Computed values

## cubic C1 Hf1 (Fm-3m, No. 225), Ru dissolved, element-rich limits at μ_i = μ_i(pure element) or where a vacancy formation energy reaches zero, other compounds neglected
r2SCAN meta-GGA results
remark: this method missed its lab check; this route is in doubt
equilibrium activation energy of diffusion by Hf vacancies, from its most stable site (Hf-rich): 11.73 eV
equilibrium activation energy of diffusion by Hf vacancies, from its most stable site (C-rich): 10.29 eV